Calculated properties

Task: estimate the r²SCAN+rVV10 result for a surface Ni atom (bonded to 6 Al and 4 Ni, and to Al of the adsorbate; 0.2 Å below the adsorbate-free surface's top heavy atom) beside intact adsorbed AlMe2(OiPr) on bare NiAl(110) (coverage 1.08 per nm²).
Answer: shortest Ni–Al bond length 2.38 Å, maximum Ni–Al bond length 2.53 Å, lower end of the Ni–Ni bond-length range 2.78 Å, longest Ni–Ni bond length 2.92 Å and r(Ni_surf–Al_ads) 2.57 Å